compound & symmetry & case & theory & remark & result \\
\hline
second transition state in the aqueous cleavage of the Si-N bond of SiCl(OH)2-NHSiH3 (a cluster model of nitride with leftover Cl) by HF with HCl & - & 3 further explicit waters, etchant at 1 mol/L, its parts already together, associative path; at this point: Si-N breaks & B3LYP-D4/C-PCM & - & length of the Si–N bond to the leaving group 2.569 Å; absolute value of the imaginary frequency 43 cm⁻¹ \\
isolated Zr adatom at the B-type step (triangular microfacet) on Rh(111) & - & - & transition-state theory on PBEsol & the same calculation in r2SCAN+rVV10 missed its lab check on barriers & terrace diffusion hop rate per path at 25 °C 2.5e+07 s⁻¹; terrace diffusion hop rate per path at 100 °C 2.5e+08 s⁻¹; terrace diffusion hop rate per path at 250 °C 3.4e+09 s⁻¹; terrace diffusion hop rate per path at 400 °C 1.4e+10 s⁻¹ \\
threefold-coordinated As with a dangling bond (bonded to one Al, one Ga and one In) near the interface of Al$_{2}$O$_{3}$ on As-terminated (001) In$_{0.5}$Ga$_{0.5}$As & - & 1.0 Å into the In0.5Ga0.5As from interface 2, the lower As-terminated (001) face of In0.5Ga0.5As against Al2O3, total charge 0, reaction: As-H → bare As + H on a nearby anion & RPBE & one path at one site in one model; may include a change elsewhere in the stack; more than one step, with one saddle converged; not checked against measurements & forward reaction barrier 1.03 eV; barrier height for the reverse reaction 0.55 eV \\
zinc-blende ZnS & - & missing zinc atom, overall spin moment 0 μB when the defect charge is 0, 1 μB when it is -1 & HISS & one charge is never the lowest (negative U); this method missed its lab check & acceptor level (0/-1) above E$_{v}$ 1.25 eV; acceptor level (0/-1) below E$_{c}$ 2.67 eV \\
nitrided SiO$_{2}$ on the (0001) and (000-1) faces of 4H-SiC & - & Si atom (bonded to 3 O at 1.61 to 1.66 Å and 1 Si at 2.48 Å; 1.3 Å from the defect's centre; 4.0 Å into the amorphous SiO2 from the interface at the C face (000-1) of 4H-SiC) at an O vacancy (charge 0; 4.3 Å into the amorphous SiO2 from the interface at the C face (000-1) of 4H-SiC) in a stack & HSE06 ΔSCF & atoms' shifts narrowly missed their lab check; one small model of the interface; the frozen core made Si's shifts 12% too large in test molecules & Si 2p binding energy shift with respect to the same atom without the defect -0.59 eV \\
reconstructed clean m-HfO$_{2}$(001) surface & - & recoil ejection of Hf from the surface, kick along the outward normal to the Hf atom, which has 5 Hf-O bonds to the surface and lies 0.92 Å below the highest atom, 1.06 nm² cell at 0 K, one trajectory after a recoil of 15.09 eV, the departing fragment being the kicked atoms with any ligands that hung on them, less any that have broken away & r2SCAN molecular dynamics & may be off, as the trajectory didn't conserve energy well & kinetic energy of the leaving fragment in the normal direction, t = 14.41 fs 12.95 eV; kinetic energy of the leaving fragment in the normal direction, t = 26.91 fs 10.65 eV; kinetic energy of the leaving fragment in the normal direction, t = 43.64 fs 8.41 eV; kinetic energy of the leaving fragment in the normal direction, t = 61.62 fs 6.80 eV; kinetic energy of the leaving fragment in the normal direction, t = 79.62 fs 4.55 eV; kinetic energy of the leaving fragment in the normal direction, t = 104.89 fs 3.19 eV \\
amorphous ternary oxide containing indium and gallium in a mole ratio of 1 to 1 & - & O atom (bonded to 3 In and 1 Ga at 1.85 to 2.51 Å), defect-free quenched configuration #6 & r2SCAN with semicore states & such values missed their lab check; a learned potential made the glass & ¹⁷O C_Q -3.85 MHz \\
gaseous SnCl3(NEt2) & - & name: trichloro(diethylamido)tin & binary-encounter-Bethe (BEB) theory on G0W0 levels//ωB97X-D3(BJ) & not checked against measurements & electron-impact total ionization cross section (TICS) at 70 eV 27.4 Å²; electron-impact total ionization cross section (TICS) at 100 eV 26.3 Å²; electron-impact total ionization cross section (TICS) at 200 eV 20.4 Å²; electron-impact total ionization cross section (TICS) at 500 eV 11.7 Å²; electron-impact total ionization cross section (TICS) at 1000 eV 7.05 Å² \\
hydroxylated α-quartz SiO$_{2}$(0001) (9.7 geminal silanols/nm²) & - & etch step (*O)SiF3 + CH3F(g) → *OCH3 + SiF4(g) (CH3F breaking the last Si-O back bond; once the site has reacted with 1 HF), A$_{cell}$ = 1.44 nm² & r2SCAN+rVV10 & other bonds change too & highest occupied energy level of the slab relative to vacuum after the reaction step and removal of any gaseous product -7.72 eV; E$_{LUMO}$ of the reacted slab (E$_{vac}$ = 0, any gas product removed) -1.64 eV; outward dipole difference per cell, μ$_{final}$ − μ$_{initial}$, between the surfaces after and before the step, with any gaseous product desorbed 0.23 e Å \\
InAl3As4 & P-43m & Er on In's site, an ordered alloy, with the pure elements as reservoirs & rev-vdW-DF2 with HSE06 band edges & the guest's 4f shell is frozen; not checked against measurements & defect formation energy at mid-gap -0.65 eV; equilibrium charge state for a mid-gap Fermi level 0.00 e \\
Pca2_1 Hf$_{0.5}$Zr$_{0.5}$O$_{2}$ (111) slab in vacuum (6 cation layers) & - & polar axis c, Hf and Zr in alternate planes, with 1 × (OH⁻ added on the positive face and H⁺ added on the negative face), doped with 1 La for Hf and 1 interstitial H per 45 Å² cell, dopants in the middle layers & one-shot HSE06 on r2SCAN+rVV10 orbitals and geometries & not checked against measurements; sensitive to the arrangement of H; the k-mesh can miss a band edge & ionisation energy E$_{I}$ on the P+ side 7.34 eV; IE of the P⁻ face 6.92 eV; electron affinity (EA) on the face with positive polarisation charge 1.89 eV; electron affinity (EA) on the face with negative polarisation charge 1.47 eV; calculated bandgap energy (counting any surface states) 5.5 eV \\
sublimation 1/2 Ga2(C5H4N)2(Me)4(s) → GaC7H10N(g) (C5H4N has SMILES [c-]1ccccn1) & - & C2/c molecular crystal, primitive cell of 4 formula units, disorder represented by an ordered model & PBE0-D4//rev-vdW-DF2 & the same calculation in rev-vdW-DF2 missed its lab check on differences between like compounds & magnitude of the static lattice energy (vibrations neglected) 173.7 kJ/mol; enthalpy change on sublimation at 298 K 165.5 kJ/mol \\
CH$_{3}$CCHC(CH$_{2}$)O adsorbed on the (10-11) facet of Ni$_{2}$Al$_{3}$ with Al as the terminating layer & - & - & rev-vdW-DF2 & - & Bader charge on the adsorbate (net) -3.13 e; Δφ on adsorption at 1.21 nm² per adsorbate -0.23 eV; highest harmonic wavenumber of the adsorbate 3056 cm⁻¹ \\
bilayer of GaSe-type Ga2SSe (Se-Ga-Ga-S from the bottom) on HfS2 midway between AbC AccA and AbC BaaB stacking & - & bottom-up stacking notation, uppercase anions, strained into a commensurate 1×1 cell & HSE06-D3(BJ) on r2SCAN+rVV10 geometries & not checked against measurements; sensitive to the layer spacing, which this method didn't relax & energy relative to AbC AccA stacking 26.25 meV per unit cell \\
polar orthorhombic ZrO$_{2}$ (space group Pca2_1) with 3.12% of the cations replaced by Sr and 3.12% by W & - & no applied stress, one quasirandom Zr$_{30}$SrWO$_{64}$ supercell, single-domain homogeneous reversal by way of the T phase (P4_2/nmc) & r2SCAN+rVV10 & this method missed its lab check; real films switch at far lower fields & E$_{c}$ (intrinsic, max. path slope, forward) 9.3 MV/cm; intrinsic coercive field for backward switching, from the steepest slope of the energy path 7.0 MV/cm \\
interstitial H atom beneath the Al$_{3}$Ti(110) surface with Al termination & - & 10.0 H/nm² adlayer (7 per cell), weakest-bound atom placed in its most stable position 2.15 to 5 Å beneath the surface, all others adsorbed & RPBE on rescaled rev-vdW-DF2 geometries & the same calculation in rev-vdW-DF2 missed its lab check on pure metals & E$_{rel}$ with respect to H_ads 0.36 eV \\
reaction of H$_{2}$O$_{2}$ with GeH(OH)(SiH$_{3}$)$_{2}$ in water to give H$_{2}$O and GeH(OOH)(SiH$_{3}$)$_{2}$ & - & 1 M in pure H2O, no dissociation, no explicit solvent waters & ωB97M-V/SMD//B3LYP-D4 & checked against only a few measurements & ΔG$_{rxn}$ at 25 °C 4.1 kJ/mol; change in electronic energy on reaction -6.9 kJ/mol \\
anatase titanium dioxide & I4$_{1}$/amd, tetragonal & germanium incorporated on the titanium sublattice, overall spin moment 1 μB when the defect charge is +1, 0 μB when it is 0 & HISS & - & mass-weighted displacement ΔQ between charge states +1 and 0 2.53 amu^½ Å; largest shift in atomic position between the relaxed +1 and 0 charge states 0.21 Å \\
perovskite BaTiO$_{3}$:Na,Nb (4 Na_Ba + 4 Nb_Ti per 8 f.u.) & - & one SQS supercell, zero stress, Cc symmetry, a$_{pc}$ ≤ b$_{pc}$ ≤ c$_{pc}$ & r2SCAN+rVV10 & not checked against measurements; includes local shifts around the defects & mean polar displacement Δ_Ti along a 0.104 Å; avg. Ti polar shift ∥ b 0.118 Å; polar displacement parallel to c averaged over titanium sites 0.118 Å \\
galena (PbS) & Fm-3m & interstitial B & r2SCAN+rVV10 & - & shortest B–S bond length, q = +3 1.97 Å; shortest B–S bond length, q = +1 1.91 Å \\
corundum (aluminum oxide) & - & nitrogen incorporated on the oxygen sublattice next to yttrium incorporated on the aluminum sublattice, charge 0, spin 1/2, about C1 symmetry, nucleus: Al with 5 O at 1.86 to 2.01 Å and 1 N at 1.99 Å, 1.99 Å from the atom with the most spin & DFT-HSE06 & the isotropic part lacks core polarization & smallest-magnitude principal value of the ²⁷Al hyperfine tensor -11.2 MHz; aluminum-27 A-tensor principal value ranked second by magnitude -16.1 MHz; ²⁷Al principal hyperfine constant A$_{ii}$ (largest in magnitude) -16.2 MHz \\
the reactant complex of the gas-phase protolysis RuCl4 + CH3CH(CH3)OH → Ru(CH3CH(CH3)O)Cl3 + HCl & - & singlet & PBE0-D3(BJ)//ωB97X-D3(BJ) & not checked against measurements; a ground state's spin is unsure & H − H(separated reactants) at 298 K -65.0 kJ/mol \\
amorphous InGaZnO$_{4}$ quenched at 270 K/ps & - & Zn atom (bonded to 5 O; 3.38 Å from the defect) at an O vacancy holding one H (charge -1; as H on metal; the missing O was bonded to 1 In, 1 Ga and 2 Zn; nearest metals Ga at 1.7 Å, Zn at 1.9 Å, In at 2.1 Å, Zn at 2.2 Å and Zn at 3.4 Å) & HSE06 on r2SCAN geometries & such values missed their lab check; a learned potential made the glass; metals trap two of the electrons, and in HSE06 such forms are almost never as stable as charge +1; the sign means little, as η is near 1 & ⁶⁷Zn quadrupolar coupling constant C_Q -17.2 MHz \\
monoclinic zirconium dioxide & P2$_{1}$/c, monoclinic & platinum incorporated on the zirconium sublattice, overall spin moment 0 μB when the defect charge is -2, 1 μB when it is -3 & HISS & one charge is never the lowest (negative U); this method missed its lab check & triple acceptor level (-2/-3) above E$_{v}$ 5.79 eV; triple acceptor level (-2/-3) below E$_{c}$ 0.35 eV \\